{"compound": "monoclinic Pd4La3Ge2", "space_group": "C2/m", "method": "r²SCAN", "La 5d partial density of states at the Fermi level per eV per La atom": 0.59, "La 4f partial density of states at the Fermi level per eV per La atom": 0.10, "Pd 4d partial density of states at the Fermi level per eV per Pd atom": 0.29, "Ge 4s partial density of states at the Fermi level per eV per Ge atom": 0.040, "Ge 4p partial density of states at the Fermi level per eV per Ge atom": 1.02}
{"compound": "orthorhombic IrNi3", "space_group": "Pnma", "method": "r²SCAN", "Ni 3d partial density of states at the Fermi level per eV per Ni atom": 0.94, "Ir 5d partial density of states at the Fermi level per eV per Ir atom": 0.78}
{"compound": "monoclinic Ag5PdMg4", "space_group": "C2/m", "method": "r²SCAN", "Pd 4d partial density of states at the Fermi level per eV per Pd atom": 0.15, "Ag 4d partial density of states at the Fermi level per eV per Ag atom": 0.032}
{"compound": "Ba2TaS4", "space_group": "I4/mmm", "method": "r2SCAN+rVV10", "Ba 5d partial density of states at the Fermi level per eV per Ba atom": 0.092, "Ta 5d partial density of states at the Fermi level per eV per Ta atom": 1.25, "S 3p partial density of states at the Fermi level per eV per S atom": 0.10}
{"compound": "tetragonal InPtRhHf", "space_group": "I-4m2", "method": "r²SCAN", "Hf 5d partial density of states at the Fermi level per eV per Hf atom": 0.19, "Rh 4d partial density of states at the Fermi level per eV per Rh atom": 0.21, "Pt 5d partial density of states at the Fermi level per eV per Pt atom": 0.11, "In 5s partial density of states at the Fermi level per eV per In atom": 0.004, "In 5p partial density of states at the Fermi level per eV per In atom": 0.14}
{"compound": "ScHfAl", "space_group": "P63/mmc", "method": "r²SCAN", "Sc 3d partial density of states at the Fermi level per eV per Sc atom": 1.09, "Hf 5d partial density of states at the Fermi level per eV per Hf atom": 1.12, "Al 3p partial density of states at the Fermi level per eV per Al atom": 0.26}
{"compound": "MoNi", "space_group": "Cmcm", "method": "r²SCAN", "Mo 4d partial density of states at the Fermi level per eV per Mo atom": 0.71, "Ni 3d partial density of states at the Fermi level per eV per Ni atom": 0.71}
{"compound": "tetragonal Sc2Y2La", "space_group": "P4/mbm", "method": "r²SCAN", "La 5d partial density of states at the Fermi level per eV per La atom": 0.74, "La 4f partial density of states at the Fermi level per eV per La atom": 0.13, "Y 4d partial density of states at the Fermi level per eV per Y atom": 0.88, "Sc 3d partial density of states at the Fermi level per eV per Sc atom": 1.03}
{"compound": "monoclinic RhSbTe4", "space_group": "P2/m", "method": "r2SCAN+rVV10", "Rh 4d partial density of states at the Fermi level per eV per Rh atom": 0.41, "Sb 5s partial density of states at the Fermi level per eV per Sb atom": 0.15, "Sb 5p partial density of states at the Fermi level per eV per Sb atom": 0.14, "Te 5s partial density of states at the Fermi level per eV per Te atom": 0.023, "Te 5p partial density of states at the Fermi level per eV per Te atom": 0.41}
{"compound": "rhombohedral PtRh2Ni6La3", "space_group": "R-3m", "method": "r²SCAN", "La 5d partial density of states at the Fermi level per eV per La atom": 0.37, "La 4f partial density of states at the Fermi level per eV per La atom": 0.046, "Ni 3d partial density of states at the Fermi level per eV per Ni atom": 0.57, "Rh 4d partial density of states at the Fermi level per eV per Rh atom": 1.05, "Pt 5d partial density of states at the Fermi level per eV per Pt atom": 0.19}
{"compound": "orthorhombic Zn3Pd2Ba", "space_group": "Cmcm", "method": "r²SCAN", "Ba 5d partial density of states at the Fermi level per eV per Ba atom": 1.05, "Pd 4d partial density of states at the Fermi level per eV per Pd atom": 0.18, "Zn 3d partial density of states at the Fermi level per eV per Zn atom": 0.009}
{"compound": "AgCuOS", "space_group": "P21/m", "method": "r²SCAN", "Ag 4d partial density of states at the Fermi level per eV per Ag atom": 0.22, "Cu 3d partial density of states at the Fermi level per eV per Cu atom": 0.55, "O 2p partial density of states at the Fermi level per eV per O atom": 0.45, "S 3p partial density of states at the Fermi level per eV per S atom": 0.83}
{"compound": "MgIn2Bi2", "space_group": "Cm", "method": "r2SCAN+rVV10", "In 5s partial density of states at the Fermi level per eV per In atom": 0.12, "In 5p partial density of states at the Fermi level per eV per In atom": 0.11, "Bi 6s partial density of states at the Fermi level per eV per Bi atom": 0.023, "Bi 6p partial density of states at the Fermi level per eV per Bi atom": 0.28}
{"compound": "FeGe2", "space_group": "C2/m", "method": "r²SCAN", "Fe 3d partial density of states at the Fermi level per eV per Fe atom": 0.43, "Ge 4s partial density of states at the Fermi level per eV per Ge atom": 0.022, "Ge 4p partial density of states at the Fermi level per eV per Ge atom": 0.14}
{"compound": "monoclinic ZnAu3Ti", "space_group": "C2/m", "method": "r²SCAN", "Ti 3d partial density of states at the Fermi level per eV per Ti atom": 1.06, "Au 5d partial density of states at the Fermi level per eV per Au atom": 0.083, "Zn 3d partial density of states at the Fermi level per eV per Zn atom": 0.004}
{"compound": "monoclinic Ga2PtY2", "space_group": "C2/m", "method": "r²SCAN", "Y 4d partial density of states at the Fermi level per eV per Y atom": 0.52, "Pt 5d partial density of states at the Fermi level per eV per Pt atom": 0.19, "Ga 4s partial density of states at the Fermi level per eV per Ga atom": 0.021, "Ga 4p partial density of states at the Fermi level per eV per Ga atom": 0.38}
{"compound": "cubic InPdGe", "space_group": "F-43m", "method": "r²SCAN", "Pd 4d partial density of states at the Fermi level per eV per Pd atom": 0.14, "In 5s partial density of states at the Fermi level per eV per In atom": 0.044, "In 5p partial density of states at the Fermi level per eV per In atom": 0.23, "Ge 4s partial density of states at the Fermi level per eV per Ge atom": 0.044, "Ge 4p partial density of states at the Fermi level per eV per Ge atom": 0.45}
{"compound": "CaCu2Al3", "space_group": "P6/mmm", "method": "r²SCAN", "Ca 3d partial density of states at the Fermi level per eV per Ca atom": 0.29, "Cu 3d partial density of states at the Fermi level per eV per Cu atom": 0.069, "Al 3p partial density of states at the Fermi level per eV per Al atom": 0.27}
{"compound": "Sr4SnSbO", "space_group": "Cmcm", "method": "r2SCAN+rVV10", "Sr 4d partial density of states at the Fermi level per eV per Sr atom": 0.22, "Sn 5s partial density of states at the Fermi level per eV per Sn atom": 0.014, "Sn 5p partial density of states at the Fermi level per eV per Sn atom": 1.95, "Sb 5s partial density of states at the Fermi level per eV per Sb atom": 0.003, "Sb 5p partial density of states at the Fermi level per eV per Sb atom": 0.32, "O 2p partial density of states at the Fermi level per eV per O atom": 0.026}
{"compound": "trigonal Pt8Y3Sr", "space_group": "P3m1", "method": "r²SCAN", "Sr 4d partial density of states at the Fermi level per eV per Sr atom": 0.34, "Y 4d partial density of states at the Fermi level per eV per Y atom": 0.57, "Pt 5d partial density of states at the Fermi level per eV per Pt atom": 0.38}
{"compound": "tetragonal AgTi2", "space_group": "I4/mmm", "method": "r²SCAN", "Ti 3d partial density of states at the Fermi level per eV per Ti atom": 0.61, "Ag 4d partial density of states at the Fermi level per eV per Ag atom": 0.036}
{"compound": "CaMgIr4", "space_group": "F-43m", "method": "r²SCAN", "Ca 3d partial density of states at the Fermi level per eV per Ca atom": 0.077, "Ir 5d partial density of states at the Fermi level per eV per Ir atom": 0.74}
{"compound": "orthorhombic Co4Sb3As", "space_group": "Pmm2", "method": "r²SCAN", "Co 3d partial density of states at the Fermi level per eV per Co atom": 0.67, "Sb 5s partial density of states at the Fermi level per eV per Sb atom": 0.023, "Sb 5p partial density of states at the Fermi level per eV per Sb atom": 0.23, "As 4s partial density of states at the Fermi level per eV per As atom": 0.023, "As 4p partial density of states at the Fermi level per eV per As atom": 0.25}
{"compound": "orthorhombic Ni5As", "space_group": "Cmmm", "method": "r²SCAN", "Ni 3d partial density of states at the Fermi level per eV per Ni atom": 1.13, "As 4s partial density of states at the Fermi level per eV per As atom": 0.072, "As 4p partial density of states at the Fermi level per eV per As atom": 0.30}